Calculated properties

r2SCAN-D4//ωB97X-D3(BJ) run on exchange reaction TiH3Br(g) + SiH4(g) → TiH4(g) + SiH3Br(g) (remark: not checked against measurements) finished: enthalpy change of the reaction at 298 K = 137.5 kJ mol⁻¹
LAK on r2SCAN geometries run on a-InZnO (In:Zn = 5:1), In atom (bonded to 5 O at 2.06 to 2.25 Å), defect-free, quenched sample 4 (remark: such values missed their lab check, which had only other elements; a learned potential made the glass) finished: C_Q(¹¹⁵In) = -233 MHz
RPBE//rev-vdW-DF2 run on HI* → H* + I* on CH2CHCH2-precovered Mo(110) (2.7 CH2CHCH2/nm²), 1.12 nm² cell finished: activation energy (E_a) relative to the adsorbed reactant state = 0.32 eV, reverse reaction barrier with respect to separately adsorbed products = 2.74 eV
RPBE at r2SCAN's lattice run on β-Ga2O3 [C2/m], pair made of H at an interstitial site and a substitutional Ti impurity at the Ga site, charge +1, at a 6-fold site of Ga, C1 symmetry, local vibrational mode: the 2nd highest of 2, a bend or wag of H across its bond to O finished: harmonic wavenumber = 1167 cm^-1
HISS run on near-interfacial V_O defect containing 2 added F atoms, a-HfO2 on a-SiO2, 5.5 Å into the amorphous HfO2 from interface 1 (remark: one site in one model; a lower structure may be missing; not checked against measurements) finished: reaction energy of passivation with F2 as the atomic reservoir, E_F at midgap of amorphous HfO2 (negative if exothermic) = -8.35 eV, energy of the passivation reaction with 2 HF that releases H2 (negative = exothermic), E_F at midgap of amorphous HfO2 = -2.26 eV
rev-vdW-DF2 run on Ru(0001) (clean), band of the C-H stretch of CH bonded to two C and Ru (the higher in wavenumber of 2 such; 5 modes per cell) at the reacting site after the step RuCp2 → Ru(C5H5)* + C5H5*, 1.0 nm² cell (remark: such values missed their lab check in r2SCAN+rVV10; the product may have lower forms) finished: intensity-weighted mean harmonic frequency = 3153 cm^-1
rev-vdW-DF2//r2SCAN+rVV10 run on C54-TiSi2(001), restructured from the clean surface, after adsorbing 5.1 O per nm², removal of one surface atom as Ti(g), 1.57 nm² cell (remark: not checked against measurements; a rebuilt layer, which a real surface needn't reach; an upper bound) finished: E_removal (easiest site found, any ligands from the surface) = 7.12 eV
DD-PBE0 on HSE06 geometries run on rutile GeO2 [P42/mnm], pair made of the O vacancy and a substitutional Al impurity at the Ge site, charge 0, spin 1/2, about C2v symmetry, nucleus: Ge with 6 O at 1.86 to 1.93 Å, 3.41 Å from the atom with the most spin (remark: this charge is never the stable one; the isotropic part lacks core polarization) finished: isotropic ⁷³Ge hyperfine constant = -36.7 MHz, ⁷³Ge dipolar hyperfine constant T (A∥ = a_iso + 2T) = -1.52 MHz
PBE0-D3(BJ)//ωB97X-D3(BJ) run on the gas-phase dissociative electron attachment e⁻ + SbH2(OSiMe3) → SbH2⁻ + OSiMe3 (remark: not checked against measurements) finished: thermochemical onset at 0 K = 1.97 eV
HSE06 ΔSCF on r2SCAN+rVV10 geometries run on fluorinated wurtzite ZnO(10-10) slab, 11.9 F per nm², Cl atom (in Cl4Ta; bonded to Ta; one of 2 alike) of reacted TaCl5 (split into Cl4Ta (on F, O and Zn) and Cl (on Zn)), coverage 0.75 per nm² (remark: not checked against measurements; the surface is metastable, as it has a lower form; other products may be lower) finished: Cl 2p3/2 CLS relative to gas-phase TaCl5 (Cl bonded to Ta, averaged over 5 atoms) = -0.03 eV
PBEsol run on single Ni adatom on monolayer h-BN under 1.5% of biaxial tension (remark: the same calculation in r2SCAN+rVV10 missed its lab check on barriers) finished: ΔE_hop, easy direction = 0.317 eV
HSE06 run on V_Ga + H near the Al2O3/In0.5Ga0.5As(001) interface with As termination, 5.4 Å into the In0.5Ga0.5As from interface 1, the upper As-terminated (001) face of In0.5Ga0.5As against Al2O3 (remark: one site in one model) finished: total spin moment in charge state +1 = 1 μ_B, shortest bond distance from the H atom, to a neighbouring As, charge state +1 = 1.523 Å, Q(H) from IAO analysis, charge state +1 = 0.01 e, largest atomic Hirshfeld spin population, on As, charge state +1 = 0.26 μ_B